First-principles data

monoclinic BiPt16Sb (No. 12) / LDA (remark: doubtful: it includes the strain energy of another functional's geometry) / formation energy from the elements 0.0 eV/atom